DFT results

| Compound | Space group | Case | Theory | Result |
|---|---|---|---|---|
| SnSi₂GeO₈ | C2 | - | PBEsol | compression modulus 14 GPa |
| B₂TaNbO₈ | I4̄m2 | W_Ta, 1 in 4 | PBE | net spin magnetisation per cell 0.998 Bohr magnetons; largest local spin magnetic moment μ_spin 0.639 Bohr magnetons |
| pyrite-type CdSe₂ (001) | Pa3̄ | 10.1 Å film | PBE | surface formation energy 0.2 J m⁻² |
| Li₃NbTe₄ | P4̄3m | - | PBE+D2 | formation energy from the elements -0.7 eV atom⁻¹ |